{"compound": "unpassivated silicon (100) in the p(2×2) tilted-dimer structure", "system": "surface Si atom (bonded to H and 3 Si, and to B of the adsorbate; 0.5 Å below the adsorbate-free surface's top heavy atom) beside intact adsorbed BH3, surface coverage 0.85 nm⁻²", "method": "r2SCAN on r2SCAN+rVV10 geometries", "remark": "partly dissociated, with a bond stretched by over 18%", "Bader charge of Si (ground state) [e]": 0.21, "Bader charge of Si (with the core hole, counting its charge) [e]": -0.75}
{"compound": "amorphous SiO2 with 4.1 Si-CH3 per nm²", "system": "surface Si atom (bonded to 3 O, and to O of the adsorbate; 2.1 Å below the adsorbate-free surface's top heavy atom) beside reacted CO2 (turned into C2H3O2 (with CH3 from the slab, on Si)), coverage 0.69 per nm²", "method": "r2SCAN on r2SCAN+rVV10 geometries", "remark": "one small patch, and a learned potential made the glass; other products may be lower", "Bader charge of Si (ground state) [e]": 3.22, "Bader charge of Si (with the core hole, counting its charge) [e]": 3.47}